Rb2MoBr5I in I4mm
functional: HSE06
DOS within ~0.4 eV of E_F: 0.016 states/eV per atom
max. atomic spin moment m_s: 1.645 μ_B

NbAu in Cmme, no. 67, Mo replacing Nb, 1 in every 16 substituted
functional: PBEsol
DOS within ~0.4 eV of E_F: 0.614 states/eV per atom

Ba₂Au₄Ga₃Sn in P4̄m2, no. 115, neutral Au vacancy (site 3 of 3), supercell of 30 atoms
functional: HISS
DOS within ~0.4 eV of E_F: 0.412 states/eV per atom

SrCa₂Zn₉ in C2/m, no. 12, Na replacing Ca, 1 in every 6 substituted
functional: HSE06
DOS within ~0.4 eV of E_F: 0.352 states/eV per atom

Ba2Sr3Al5Sn in P-6m2, Ga substituting for Al (3-fold site), 1 in 20
functional: HSE12s
remark: doubtful
DOS within ~0.4 eV of E_F: 0.286 states/eV per atom

Sc₆GeSe₂S₃ in C2/m, no. 12, neutral Sc self-interstitial, supercell of 36 atoms
functional: r2SCAN
DOS within ~0.4 eV of E_F: 0.480 states/eV per atom

Mg₂Pd₈Zn in P4/mmm, no. 123
functional: r2SCAN
DOS within ~0.4 eV of E_F: 0.682 states/eV per atom

ZrNi₂Si₂ in I4/mmm, no. 139
functional: optPBE-vdW
DOS within ~0.4 eV of E_F: 0.607 states/eV per atom

Ba₂Au₅Ag₅ in Pmmm, no. 47
functional: HSE06
DOS within ~0.4 eV of E_F: 0.350 states/eV per atom

GaAl₂N₂P in P3m1, no. 156
functional: OFR2
DOS within ~0.4 eV of E_F: 0.048 states/eV per atom

T′-La2CuO4 in I4/mmm, Nb substituting for La, 1 in 10
functional: r2SCAN+SOC
DOS within ~0.4 eV of E_F: 0.093 states/eV per atom

ordered LaNi₂In₀.₅Ga₁.₅ in P4̄m2, no. 115, neutral La self-interstitial, supercell of 30 atoms
functional: r2SCAN+rVV10+SOC
DOS within ~0.4 eV of E_F: 0.585 states/eV per atom

Ta₂GaC MAX phase, Ge replacing C, 1 in every 8 substituted
functional: HSE06
DOS within ~0.4 eV of E_F: 0.327 states/eV per atom

W₃SnS₇Se in P3m1, no. 156, neutral S vacancy (site 3 of 7), supercell of 36 atoms
functional: rev-vdW-DF2
remark: doubtful: the cells may differ in a second way, such as a distortion that only some of them made, so their differences needn't come from the stated change
DOS within ~0.4 eV of E_F: 0.044 states/eV per atom

CoNi5Cu4 in P4/mmm
functional: PBEsol
DOS within ~0.4 eV of E_F: 1.283 states/eV per atom
spin polarization P close to the Fermi level: -21.12 %
max. atomic spin moment m_s: 1.703 μ_B

In3Au2Sb2P3 in Cm
functional: WC
DOS within ~0.4 eV of E_F: 0.480 states/eV per atom